{"formula": "the gas-phase oxidative addition Rh(MeCp) + CH3OH → RhH(CH3O)(MeCp)", "xc": "transition-state theory with Eckart tunneling on r2SCAN-D4//ωB97X-D3(BJ)", "remark": "the same calculation in ωB97M-V missed its lab check on rates; needs a change of spin, so may be far slower; another path, which needs no crossing of spins, may set the rate; may be far slower at low pressure", "common logarithm of the limiting high-pressure second-order rate constant in cm³/(molecule·s) at 100 °C via the singlet pathway": -9.8, "common logarithm of the limiting high-pressure second-order rate constant in cm³/(molecule·s) at 200 °C via the singlet pathway": -10.8, "common logarithm of the limiting high-pressure second-order rate constant in cm³/(molecule·s) at 300 °C via the singlet pathway": -11.6, "common logarithm of the limiting high-pressure second-order rate constant in cm³/(molecule·s) at 400 °C via the singlet pathway": -12.1}
{"formula": "ligand redistribution MoH3Cl2(g) + SiH4(g) → MoH4Cl(g) + SiH3Cl(g)", "xc": "transition-state theory with Eckart tunneling on ωB97M-V//ωB97X-D3(BJ)", "remark": "not checked against measurements; a lower saddle may exist", "log10 k_HPL at 100 °C (k in cm³/molecule/s)": -22.4, "log10 k_HPL at 200 °C (k in cm³/molecule/s)": -20.5, "log10 k_HPL at 300 °C (k in cm³/molecule/s)": -19.2, "log10 k_HPL at 400 °C (k in cm³/molecule/s)": -18.2}
{"formula": "the gas-phase protolysis MoO2(OH)Cl + H2O → MoO2(OH)2 + HCl", "xc": "transition-state theory with Eckart tunneling on PBE0-D3(BJ)//ωB97X-D3(BJ)", "remark": "the same calculation in ωB97M-V missed its lab check on rates", "log10 k_HPL at 100 °C (k in cm³/molecule/s)": -19.7, "log10 k_HPL at 200 °C (k in cm³/molecule/s)": -18.4, "log10 k_HPL at 300 °C (k in cm³/molecule/s)": -17.6, "log10 k_HPL at 400 °C (k in cm³/molecule/s)": -16.9}
{"formula": "Sn(N(CH3)2)4 + Si2H6 → Sn(N(CH3)2)3(SiH3) + SiH3N(CH3)2 (silylation, gas phase)", "xc": "transition-state theory with Eckart tunneling on ωB97M-V//ωB97X-D3(BJ)", "remark": "not checked against measurements", "log10 k_HPL at 100 °C (k in cm³/molecule/s)": -27.6, "log10 k_HPL at 200 °C (k in cm³/molecule/s)": -25.1, "log10 k_HPL at 300 °C (k in cm³/molecule/s)": -23.4, "log10 k_HPL at 400 °C (k in cm³/molecule/s)": -22.2}